[DD-r²SCANH with spin-orbit coupling] Cs2TeO3 in P321: computed band gap = 6.29 eV